DFT results

Formula & Space group & Case & Theory & Result \\
\hline
Ta$_{5}$Nb$_{4}$Pt & - & thin (110)-oriented layer, ~9 Å thick ({110} of the parent cubic lattice) & hybrid DFT (HSE06) & work function φ 4.71 eV \\
triclinic CsVSSe$_{2}$ & P$\bar{1}$, No. 2 & - & PET-OMat-S (machine-learned potential) & V/N 31.3 Å^3/atom \\
orthorhombic Co$_{3}$Ni & Pmmn, No. 59 & - & hybrid DFT (HSE06) & calculated VBM–CBM gap 0.00 eV \\
CsCl-type ruthenium monosilicide & Pm$\bar{3}$m, No. 221 & Sb on the Ru site, substitution level 1/16 & AM05 & DOS within ~0.4 eV of E$_{F}$ 0.299 states/eV per atom \\